Computed values

| Formula | Space group | System | Theory | Remark | Calculated band gap E_g [eV] | lab value |
|---|---|---|---|---|---|---|
| LuRe6Sn6 | P6/mmm | +2.4% biaxial strain in the (0001) plane | GGA-PBE | - | 0.0 | - |
| TiO2 | P6222 | +1% biaxial strain in the (10-10) plane | B3LYP | - | 5.1 | unstrained TiO2 (phase not stated): band gap = 3.0 eV (bulk) |
| loellingite iron diarsenide | - | - | GGA-PBE | - | 0.3 | band gap = 0.2 eV (marcasite/loellingite type, 300 to 550 K, thermal gap, from slope Eg/2kT, resistivity vs temperature) |
| Ge13Si | R3m | - | rev-vdW-DF2 | doubtful: the gap is so narrow that the bands may be crossed or inverted | 0.0 | - |
| ZrSi2GeO8 | P-1 | at 12 GPa | r²SCANh | - | 4.4 | - |
| Sr2Pb2O3S | Fmm2 | +1.6% biaxial strain in the (001) plane | rev-vdW-DF2 | - | 0.6 | - |
| ZnGaAlO4 | R3m | +3.38% shear strain between [11-20] and [1-100] | WC | - | 1.8 | - |
| HfS2 | Pca21 | - | LDA | - | 0.9 | HfS2 (P-3m1): band gap = 2.0 eV (indirect) |
| CdFeO2 | P4/mmm | on the lattice of MgCdO2 | RPBE | - | 0.0 | - |
| HfW2MoN4 | P-3m1 | +1.2% biaxial strain in the (11-20) plane | r²SCAN | - | 0.0 | - |
| Ba2CuTeO6 | I4/mmm | +1% biaxial strain in the (110) plane | GGA-PBEsol | - | 0.0 | - |
| In6Se5S | - | sheet, -2.4% biaxial strain in its plane | HSE06@PBE | - | 2.9 | - |
| Rb2PtS2 | Immm | -3.6% uniaxial strain along [100], other dimensions held | r²SCAN | - | 1.5 | - |
| InTaAs2Cl2 | Pm | +1.6% biaxial strain in the (001) plane | HSE06 | - | 0.0 | - |
| Cd2SSe | P3m1 | - | HSE06@PBE | - | 1.5 | - |
| inverse spinel magnesium orthostannate | Imma | - | LDA | - | 2.6 | - |
| Sc3AlN4 | P-43m | -1.5% uniaxial strain along [110] | B3LYP | - | 4.1 | - |
| TiSi2GeO8 | P-1 | at 4 GPa | GGA-PBEsol | - | 1.7 | - |
| BaAg2S2 | P-3m1 | - | r²SCAN+D3(BJ) | - | 1.3 | - |
| BiSbTe3 | - | 2D slab | PBE+D3 | - | 0.7 | - |
| barium titanium oxide | C2221 | - | HSEsol | - | 3.4 | BaTiO3 (tetragonal, P4mm): band gap = 3.3 eV |
| ZnCo6P4 | P-6m2 | - | LDA | - | 0.0 | - |
| tungsten diselenide | - | 2D slab, -1% biaxial strain in its plane | HSE06@PBE | - | 2.1 | - |
| thallous chloride | Cmcm | +0.5% biaxial strain in the (100) plane | HSE06@PBE | - | 2.9 | unstrained TlCl (CsCl structure, Pm-3m): band gap = 3.25 eV (4.2 K, indirect, X6+ to R6-) |
| CrAsSe4 | - | sheet | HSEsol | - | 0.0 | - |
| NaLiTaNbO6 | R3 | - | HSE06@PBE | - | 5.1 | - |
| Ti2Pt2SSe7 | P3m1 | - | HSE06 | - | 0.0 | - |
| In2SeS | - | 2D slab | GGA-PBEsol | doubtful | 1.7 | - |
| InGaSe2 | P3m1 | +3% uniaxial strain along [11-20], other dimensions held | LDA | - | 0.0 | - |
| ScCu2InO4 | P-3m1 | +2% uniaxial strain along [1-100], other dimensions held | HSE06 | - | 1.9 | - |
| anatase-type zirconium oxide | I41/amd | -0.5% uniaxial strain along [001] | GGA-PBE | - | 3.8 | unstrained ZrO2 (phase not stated): band gap = 5.8 eV (indirect) |
| Hf2TiO6 | I4/mmm | - | r²SCAN | - | 1.8 | - |